Formula, Space group, Functional, Optical reflectivity R at 450 nm [%], Optical reflectivity R at 550 nm [%], Optical reflectivity R at 633 nm [%], Optical reflectivity R at 650 nm [%]
monoclinic AuAg₅Se₄, C2/m, r²SCAN, 33, 30, 38, 39